## Ni4Co5 [I4/mmm, tetragonal]
r2SCAN results
partial DOS of Co 3d states at EF per eV and Co atom: 0.77
partial DOS of Ni 3d states at EF per eV and Ni atom: 0.80

## AlZnCuCa [R3m, rhombohedral]
r2SCAN results
remark: metallic, and in good metals electrons carry most of the heat
κel at room temperature from the Wiedemann–Franz relation: 59 W/mK
bulk/shear modulus ratio: 1.61
compressional wave velocity: 5.12 km s⁻¹
vt: 2.98 km s⁻¹
average speed of sound: 3.31 km s⁻¹
characteristic Debye temperature Θ: 363 K
κL,min: 0.84 W/mK